Computed values

[PBE0-D3(BJ)/SMD//B3LYP-D4] Si–C bond cleavage of SiF₃–CH₂SiH₃, a SiC/SiCO cluster model, by two HF in aqueous solution, 3 further explicit waters, etchant at 1 mol/L, its parts already together, associative path (remark: this method missed its lab check): free energy of the pre-reaction complex with respect to the isolated reactants at 25 °C = 29.1 kJ/mol, ΔG at 25 °C from the separated reactants to the first transition state (Si–F bond formation with hydrogen transfer) = 45.5 kJ/mol, G_rel of the intermediate (adduct, 25 °C, separated reactants as reference) = 34.5 kJ/mol, free-energy barrier height of TS2 vs. free reactants (Si–F made, Si–C broken, H transferred), 25 °C = 140.7 kJ/mol, ΔG_PC relative to isolated reactants (T = 25 °C) = -71.3 kJ/mol
[ωB97M-V/C-PCM//B3LYP-D4] the aqueous oxidation of the Si-C bond of Si(OH)2F-CH2SiH3 (a cluster model of SiC or SiCO) by peracetic acid, 3 further explicit waters, etchant at 1 mol/L, multistep oxidation (remark: this method missed its lab check): free energy of the pre-reaction complex with respect to the isolated reactants at 25 °C = 20.9 kJ/mol, G_rel of the intermediate (adduct, 25 °C, separated reactants as reference) = 73.1 kJ/mol, ΔG_PC relative to isolated reactants (T = 25 °C) = -291.7 kJ/mol
[LC-ωPBE-D3(BJ)/SMD//B3LYP-D4] oxidation of the Si-Si bond in the SiGeSn cluster model Si(SiH₃)(SnH₃)(OH)-SiH₃ by aqueous H₂O₂, 3 further explicit waters, etchant at 1 mol/L, multistep oxidation (remark: this method missed its lab check): free energy of the pre-reaction complex with respect to the isolated reactants at 25 °C = 23.8 kJ/mol, ΔG at 25 °C from the separated reactants to the first transition state (Si–O bond formation with hydrogen transfer) = 71.6 kJ/mol, G_rel of the intermediate (adduct, 25 °C, separated reactants as reference) = 80.8 kJ/mol, G(TS2) − G(separated reactants) at 25 °C (TS2: Si–O formation, Si–Si and O–O cleavage, 2 H transfers) = 137.8 kJ/mol, ΔG_PC relative to isolated reactants (T = 25 °C) = -488.7 kJ/mol
[PBE0-D3(BJ)/SMD//B3LYP-D4] silicon–silicon bond cleavage of Si(OH)₃–SiH₂CH₃ by HF₂⁻ in water, modelling carbon-doped silicon, 3 further explicit waters, etchant at 1 mol/L, associative path (remark: this method missed its lab check): free energy of the pre-reaction complex with respect to the isolated reactants at 25 °C = 8.5 kJ/mol, ΔG at 25 °C from the separated reactants to the first transition state (Si–F bond formation with hydrogen transfer) = 59.4 kJ/mol, G_rel of the intermediate (adduct, 25 °C, separated reactants as reference) = 33.0 kJ/mol, G(TS2) − G(separated reactants) for Si–Si cleavage with H transfer at 25 °C = 88.4 kJ/mol, ΔG_PC relative to isolated reactants (T = 25 °C) = -92.4 kJ/mol
[LC-ωPBE-D3(BJ)/SMD//B3LYP-D4] wet-chemical oxidation of the Si-Ge bond in SiGe (SiH(OH)₂-GeH₃ cluster) by F⁻-containing aqueous H₂O₂, 3 further explicit waters, etchant at 1 mol/L, its parts already together, multistep oxidation (remark: this method missed its lab check): free energy of the pre-reaction complex with respect to the isolated reactants at 25 °C = 9.2 kJ/mol, ΔG_TS1 relative to the sum of the isolated reactants (Si–F bond making, T = 25 °C) = 36.5 kJ/mol, ΔG(INT1, adduct) at 25 °C relative to separated reactants = 29.0 kJ/mol, G(INT2) − G(separated reactants) at 25 °C (bond broken, new group on the center) = 18.2 kJ/mol, Gibbs energy of the third transition state relative to the separated reactants (Ge-O forms, O-O breaks and 2 H transfers, 25 °C) = 85.7 kJ/mol, ΔG_PC relative to isolated reactants (T = 25 °C) = -459.1 kJ/mol
[PBE0-D3(BJ)/SMD//B3LYP-D4] reaction of H₃PO₄ with Ga(OH)₂(H₂O)–NH₂ (model compound for GaN) that cleaves the Ga–N linkage in aqueous solution, 3 further explicit waters, etchant at 1 mol/L, a path on which the metal first binds the new group (remark: this method missed its lab check; includes the metal's uptake of water; the metal may hold too few waters): free energy of the pre-reaction complex with respect to the isolated reactants at 25 °C = -7.8 kJ/mol, ΔG_TS1 relative to the sum of the isolated reactants (Ga–O bond making, T = 25 °C) = 6.7 kJ/mol
[PBE0-D3(BJ)/SMD//B3LYP-D4] Ge-Si bond oxidation by H₂O₂ + HCl in water (SiGe, cluster model Ge(SiH₃)₂(OH)-SiH₃), 3 further explicit waters, etchant at 1 mol/L, its parts already together, multistep oxidation (remark: this method missed its lab check): free energy of the pre-reaction complex with respect to the isolated reactants at 25 °C = 4.9 kJ/mol, ΔG at 25 °C from the separated reactants to the first transition state (Si–O bond formation with hydrogen transfer) = 71.0 kJ/mol, Gibbs energy at 25 °C of intermediate 1 (bond not yet cleaved) with respect to the infinitely separated reactants = 59.0 kJ/mol, ΔG‡(TS2) with respect to the separated reactants for Ge–Si bond scission at 25 °C = 80.4 kJ/mol, Gibbs free energy of the second intermediate (bond cleaved, nothing in its place) relative to the separated reactants at 25 °C = 51.8 kJ/mol, Gibbs energy of the third transition state relative to the separated reactants (Ge-O forms, O-O breaks and 2 H transfers, 25 °C) = 81.2 kJ/mol
[r²SCAN-D4/SMD//B3LYP-D4] In-P cleavage by aqueous acetic acid in an In(OH)₂(H₂O)-PH₂ cluster representing InP, 3 further explicit waters, etchant at 1 mol/L, a path on which the metal first binds the new group (remark: this method missed its lab check; includes the metal's uptake of water; the metal may hold too few waters): free energy of the pre-reaction complex with respect to the isolated reactants at 25 °C = -30.1 kJ/mol, ΔG_TS1 relative to the sum of the isolated reactants (In–O bond making, T = 25 °C) = -17.5 kJ/mol, ΔG of the first intermediate (bond unbroken, new non-aqua ligand on the metal) vs. separated reactants at 25 °C = -43.5 kJ/mol, ΔG of TS2 vs. separated reactants (In–O formation, 25 °C) = -43.2 kJ/mol, free energy of intermediate 2, with the bond unbroken and a new non-aqua ligand on the metal centre, relative to the isolated reactants at 25 °C = -53.3 kJ/mol, free energy of the H-transfer transition state TS3 relative to the isolated reactants at 25 °C = 27.2 kJ/mol
[ωB97M-V/SMD//B3LYP-D4] Si–O bond cleavage in Si(CH₂CH₂CF₃)(CH₃)₂-OSiH₃ (silylated oxide or low-k film cluster model) by OH⁻ in aqueous solution, 3 further explicit waters, etchant at 1 mol/L, associative path (remark: this method missed its lab check): free energy of the pre-reaction complex with respect to the isolated reactants at 25 °C = 32.3 kJ/mol, ΔG_TS1 relative to the sum of the isolated reactants (Si–O bond making, T = 25 °C) = 69.7 kJ/mol, G_rel of the intermediate (adduct, 25 °C, separated reactants as reference) = 61.7 kJ/mol, ΔG‡(TS2) with respect to the separated reactants for Si–O bond scission at 25 °C = 65.5 kJ/mol, ΔG_PC relative to isolated reactants (T = 25 °C) = 3.2 kJ/mol
[r²SCAN-D4/SMD//B3LYP-D4] Ge-Si bond oxidation of the SiGe model cluster GeH₂(OH)-SiH₃ by aqueous peroxyacetic acid/HF, 3 further explicit waters, etchant at 1 mol/L, its parts already together, multistep oxidation (remark: this method missed its lab check): free energy of the pre-reaction complex with respect to the isolated reactants at 25 °C = 12.7 kJ/mol, ΔG_TS1 relative to the sum of the isolated reactants (Si–O bond making, T = 25 °C) = 82.4 kJ/mol, relative Gibbs energy of the intermediate (bond unbroken, 25 °C, separated reactants = 0) = 48.3 kJ/mol, Gibbs energy of the second transition state relative to the separated reactants (Ge-O forms, Ge-Si breaks, O-O breaks and 3 H transfers, 25 °C) = 41.0 kJ/mol, ΔG_PC relative to isolated reactants (T = 25 °C) = -427.9 kJ/mol
[r²SCAN-D4/SMD//B3LYP-D4] wet-etch reaction in which aqueous OH⁻ breaks the Ge-Ge bond of germanium modeled as a GeH₂(GeH₃)-GeH₃ cluster, 2 further explicit waters, etchant at 1 mol/L, direct path with no adduct (remark: this method missed its lab check): free energy of the pre-reaction complex with respect to the isolated reactants at 25 °C = 27.1 kJ/mol, ΔG of the intermediate vs. separated reactants (bond broken, new group bound to the center, 25 °C) = 70.2 kJ/mol, G(TS2) − G(separated reactants) for H transfer at 25 °C = 82.5 kJ/mol, ΔG_PC relative to isolated reactants (T = 25 °C) = 37.4 kJ/mol
[r²SCAN-D4/SMD//B3LYP-D4] wet-etch acid hydrolysis of the Si-O bond of Si(CH₂OH)(OH)₂-OSiH₃ by H₃O⁺ in water (cluster model of a low-κ film or silane monolayer), 3 further explicit waters, etchant at 1 mol/L, associative path (remark: this method missed its lab check; probably too high, as the hydronium must stay beside the bond): free energy of the pre-reaction complex with respect to the isolated reactants at 25 °C = 16.5 kJ/mol, G_rel of the intermediate (adduct, 25 °C, separated reactants as reference) = 76.6 kJ/mol, ΔG_PC relative to isolated reactants (T = 25 °C) = 39.1 kJ/mol
[LC-ωPBE-D3(BJ)/SMD//B3LYP-D4] breaking of the silicon-silicon bond in SiH(SiH₃)₂-SiH₃ (a molecular model of silicon) by HF under aqueous conditions, 4 further explicit waters, etchant at 1 mol/L, associative path (remark: this method missed its lab check): free energy of the pre-reaction complex with respect to the isolated reactants at 25 °C = 29.6 kJ/mol, G_rel of the 1st TS (Si–F formation with 2-fold H transfer, 25 °C, separated reactants as reference) = 89.7 kJ/mol, G_rel of the intermediate (adduct, 25 °C, separated reactants as reference) = 87.6 kJ/mol, G(TS2) − G(separated reactants) for Si–Si cleavage with H transfer at 25 °C = 134.5 kJ/mol, ΔG_PC relative to isolated reactants (T = 25 °C) = -22.4 kJ/mol
[PBE0-D3(BJ)/SMD//B3LYP-D4] H₃O⁺-mediated hydrolytic cleavage of the Si–Si bond in the silicon model cluster SiHF₂-SiH₃ in aqueous acid, 3 further explicit waters, etchant at 1 mol/L, associative path (remark: this method missed its lab check; probably too high, as the hydronium must stay beside the bond): free energy of the pre-reaction complex with respect to the isolated reactants at 25 °C = 34.9 kJ/mol, ΔG at 25 °C from the separated reactants to the first transition state (Si–O bond formation with hydrogen transfer) = 109.7 kJ/mol, G_rel of the intermediate (adduct, 25 °C, separated reactants as reference) = 70.3 kJ/mol, G(TS2) − G(separated reactants) for Si–Si cleavage with H transfer at 25 °C = 147.0 kJ/mol, ΔG_PC relative to isolated reactants (T = 25 °C) = -59.6 kJ/mol
[ωB97M-V/C-PCM//B3LYP-D4] cleavage of the Zr–O bond by aqueous H₂PO₄⁻ in the Zr(OH)₃-OZr(OH)₃ cluster model of ZrO₂, 3 further explicit waters, etchant at 1 mol/L, a path on which the metal first binds the new group (remark: this method missed its lab check; includes the metal's uptake of water; the metal may hold too few waters; forms with a further bridge, which can be much lower, were left out): free energy of the pre-reaction complex with respect to the isolated reactants at 25 °C = -119.9 kJ/mol, ΔG at 25 °C from the separated reactants to the first transition state (Zr–O bond formation with hydrogen transfer) = -107.6 kJ/mol, free energy of intermediate 2, with the bond unbroken and a new non-aqua ligand on the metal centre, relative to the isolated reactants at 25 °C = -118.5 kJ/mol, free energy at 25 °C of the third activated complex (cleavage of the Zr-O bond) with the separated reactants taken as zero = -106.2 kJ/mol, ΔG_PC relative to isolated reactants (T = 25 °C) = -134.4 kJ/mol
[LC-ωPBE-D3(BJ)/SMD//B3LYP-D4] the aqueous cleavage of the Si-O bond of SiH(CH3)2-OSiH3 (a cluster model of a silylated oxide or low-k film) by water (helped by H3PO4), 3 further explicit waters, etchant at 1 mol/L, associative path (remark: this method missed its lab check): free energy of the pre-reaction complex with respect to the isolated reactants at 25 °C = 20.7 kJ/mol, G_rel of the 1st TS (Si–O formation with 2-fold H transfer, 25 °C, separated reactants as reference) = 91.5 kJ/mol, G_rel of the intermediate (adduct, 25 °C, separated reactants as reference) = 90.5 kJ/mol, ΔG_PC relative to isolated reactants (T = 25 °C) = 33.5 kJ/mol
[ωB97M-V/C-PCM//B3LYP-D4] oxidative attack of HO₂⁻ on the Si–Si bond of the Si(SiH₃)(OH)₂–SiH₃ cluster model of Si in water, 2 further explicit waters, etchant at 1 mol/L, multistep oxidation (remark: this method missed its lab check): free energy of the pre-reaction complex with respect to the isolated reactants at 25 °C = -14.2 kJ/mol, ΔG_TS1 relative to the sum of the isolated reactants (Si–O bond making, T = 25 °C) = 8.7 kJ/mol, G_rel of the intermediate (adduct, 25 °C, separated reactants as reference) = -11.1 kJ/mol, G(TS2) − G(separated reactants) for Si–O bond making, Si–Si and O–O bond breaking and H transfer at 25 °C = -1.1 kJ/mol, ΔG_PC relative to isolated reactants (T = 25 °C) = -564.0 kJ/mol
[ωB97M-V/SMD//B3LYP-D4] aqueous reaction of H₃PO₄ with GeF₃-NHGe(OH)₃ (a model cluster for the oxidised surface of germanium nitride) that breaks the Ge–N bond, 3 further explicit waters, etchant at 1 mol/L, associative path (remark: this method missed its lab check): free energy of the pre-reaction complex with respect to the isolated reactants at 25 °C = 20.2 kJ/mol, ΔG(INT1, adduct) at 25 °C relative to separated reactants = -33.4 kJ/mol, G(TS2) − G(separated reactants) for H transfer at 25 °C = -6.4 kJ/mol, ΔG(IM2) relative to isolated reactants (adduct, T = 25 °C) = -13.7 kJ/mol, relative free energy ΔG of the adduct INT3 at 25 °C with the separated reactants as reference = -73.4 kJ/mol, fourth transition-state free energy with respect to infinitely separated reactants (hydrogen transfer, 25 °C) = -69.5 kJ/mol
[ωB97M-V/SMD//B3LYP-D4] HO₂⁻-driven Si-O bond cleavage in water of the low-k OSG cluster model Si(CH₃)₂(OH)-OSiH₃, with HO₂⁻ keeping its O-O bond, 3 further explicit waters, etchant at 1 mol/L, associative path (remark: this method missed its lab check): free energy of the pre-reaction complex with respect to the isolated reactants at 25 °C = -3.1 kJ/mol, ΔG_TS1 relative to the sum of the isolated reactants (Si–O bond making, T = 25 °C) = 39.5 kJ/mol, G_rel of the intermediate (adduct, 25 °C, separated reactants as reference) = 32.8 kJ/mol, ΔG‡(TS2) with respect to the separated reactants for Si–O bond scission at 25 °C = 53.4 kJ/mol, ΔG_PC relative to isolated reactants (T = 25 °C) = 9.4 kJ/mol
[LC-ωPBE-D3(BJ)/SMD//B3LYP-D4] the aqueous cleavage of the Si-Ge bond of SiH2(OH)-GeH3 (a cluster model of SiGe) by OH⁻ with N(CH3)4⁺, 3 further explicit waters, etchant at 1 mol/L, its parts already together, associative path (remark: this method missed its lab check): free energy of the pre-reaction complex with respect to the isolated reactants at 25 °C = -21.2 kJ/mol, ΔG at 25 °C from the separated reactants to the first transition state (Si–O bond formation with hydrogen transfer) = 27.9 kJ/mol, ΔG(INT1, adduct) at 25 °C relative to separated reactants = 9.9 kJ/mol, ΔG‡(TS2) with respect to the separated reactants for Si–Ge bond scission at 25 °C = 13.0 kJ/mol, G(INT2) − G(separated reactants) at 25 °C (bond broken, new group on the center) = -20.8 kJ/mol, free energy of the H-transfer transition state TS3 relative to the isolated reactants at 25 °C = -10.2 kJ/mol
[ωB97M-V/SMD//B3LYP-D4] aqueous cleavage of the Si-O bond of Si(OH)3-OB(OH)2 (a cluster model of borosilicate glass) by HO2⁻ (keeping its O-O bond), 3 further explicit waters, etchant at 1 mol/L, associative path (remark: this method missed its lab check): free energy of the pre-reaction complex with respect to the isolated reactants at 25 °C = -19.8 kJ/mol, ΔG_TS1 relative to the sum of the isolated reactants (Si–O bond making, T = 25 °C) = 12.5 kJ/mol, G_rel of the intermediate (adduct, 25 °C, separated reactants as reference) = -7.5 kJ/mol, ΔG(separated reactants → TS2) for Si–O bond cleavage with transfer of hydrogen at 25 °C = 31.5 kJ/mol, ΔG_PC relative to isolated reactants (T = 25 °C) = 0.0 kJ/mol
[ωB97M-V/C-PCM//B3LYP-D4] aqueous cleavage of the Sb-O bond of Sb(OH)2-OSb(OH)2 (a cluster model of the native oxide of a III-V compound of Sb) by acid hydrolysis with H3O⁺, 3 further explicit waters, etchant at 1 mol/L, associative path (remark: this method missed its lab check; probably too high, as the hydronium must stay beside the bond): free energy of the pre-reaction complex with respect to the isolated reactants at 25 °C = 42.0 kJ/mol
[r²SCAN-D4/SMD//B3LYP-D4] cleavage of the ring Si-Si bond SiH₂-SiH₂ of SiH₂(SiH₂)₅ by aqueous F⁻ (amorphous silicon cluster model), 3 further explicit waters, etchant at 1 mol/L, associative path (remark: this method missed its lab check): free energy of the pre-reaction complex with respect to the isolated reactants at 25 °C = 29.5 kJ/mol, ΔG_TS1 relative to the sum of the isolated reactants (Si–F bond making, T = 25 °C) = 54.5 kJ/mol, ΔG(INT1, adduct) at 25 °C relative to separated reactants = 50.7 kJ/mol, G(INT2) − G(separated reactants) at 25 °C (bond broken, new group on the center) = 90.9 kJ/mol, relative free energy ΔG of the bond-cleaved intermediate Int3 bearing a new group on the centre at 25 °C (separated reactants taken as zero) = 88.5 kJ/mol, fourth transition-state free energy with respect to infinitely separated reactants (hydrogen transfer, 25 °C) = 88.0 kJ/mol
[ωB97M-V/SMD//B3LYP-D4] the aqueous cleavage of the In-N bond of InCl2(H2O)-NHIn(OH)2(H2O) (a cluster model of InN) by HF, 3 further explicit waters, etchant at 1 mol/L, a path on which the metal first binds the new group (remark: this method missed its lab check; includes the metal's uptake of water; the metal may hold too few waters; forms with a further bridge, which can be much lower, were left out): free energy of the pre-reaction complex with respect to the isolated reactants at 25 °C = -51.1 kJ/mol, ΔG_TS1 relative to the sum of the isolated reactants (In–F bond making, T = 25 °C) = -24.0 kJ/mol, relative Gibbs energy ΔG of the intermediate (bond uncleaved, incoming non-water group bound to the metal, 25 °C, separated reactants as zero) = -55.3 kJ/mol, ΔG(separated reactants → TS2) for In–N bond cleavage with transfer of hydrogen at 25 °C = 1.6 kJ/mol, ΔG_PC relative to isolated reactants (T = 25 °C) = -72.0 kJ/mol